Formula, Space group, Case, Theory, Remark, Electron affinity (semilocal DFT) [eV], Semilocal ionization energy [eV]
Nb3SeI3Cl4(0001), P3m1, -, r2SCAN+rVV10, -, 4.61, 5.60
Sr3Sc2O6(001), I4/mmm, -, r2SCAN+rVV10, about 0.5 eV more on a face of like energy, 1.69, 4.67
LiMnO(AsO4), P-1, (110) surface, r2SCAN+U+rVV10, about 0.6 eV more on a face of like energy, 5.99, 7.62
Ag6CdCl8(100), Fm-3m, -, r2SCAN+rVV10, -, 4.10, 5.71
MgGa2SiN4(110), I-42m, -, r2SCAN+rVV10, from the mean of two faces 0.9 eV apart, 2.80, 6.12
La2NiO4, Cmce, (001) surface, r2SCAN+U, about 2.0 eV less on a face of like energy, 2.51, 4.99
brownmillerite-type Ca2Al2O5(110), -, -, r2SCAN+rVV10, about 2.2 eV more on a face of like energy, -0.13, 4.16
SmOI(001), P4/nmm, -, r2SCAN+rVV10, 4f levels left out, 2.62, 6.57
MgZrO3(11-20), R3c, -, r2SCAN+rVV10, -, 2.16, 7.46
CaHf(BO3)2, R-3, (01-12) surface, r2SCAN+rVV10, -, 2.14, 7.86
Sn2O(CN2), Pccn, (111) surface, r2SCAN+rVV10, about 0.3 eV more on a face of like energy, 3.48, 4.78
TlHoTe2(0001), R-3m, -, r2SCAN+rVV10, 4f levels left out, 2.55, 3.30